DFT results

HSE06 on r2SCAN geometries predicts that an O atom (bonded to 1 In, 1 Ga and 1 Zn; 1.64 Å from the defect) at interstitial H (charge +1; as a hydroxyl; nearest metals Ga at 2.4 Å, In at 2.6 Å, In at 2.6 Å, Zn at 2.7 Å and In at 2.8 Å) in amorphous multicomponent oxide with In, Ga and Zn cations in a mole ratio of 3:1:2 (remark: such values missed their lab check; a learned potential made the glass) has a quadrupole coupling C_Q of ¹⁷O of 4.42 MHz.

HSE06 (relaxed in HSE06) gives interstitial H in a non-crystalline In-Ga-Zn mixed oxide (In:Ga:Zn = 4:1:1 by moles of metal) (remark: a learned potential made the glass; not checked against measurements) a standard deviation over sites of the lowest single-hop barrier (charge +1, the proton moves to another O) of 0.20 eV.

PBEsol on r2SCAN geometries gives an extra Rh atom in amorphous InGaZnO4 (Fermi level at mid-gap) (remark: not checked against measurements; a learned potential made the glass) a most stable charge state of 3 e.

HSE06 ΔSCF predicts that an O atom (bonded to 4 Y at 2.21 to 2.25 Å; 1.3 Å into the amorphous Y2O3 from the interface) in a stack of a-Y2O3 on a-SiO2 (remark: atoms' shifts narrowly missed their lab check; one small model of the interface) has a core-level O 1s binding-energy shift (relative to the mean line inside the amorphous Y2O3) of 0.41 eV.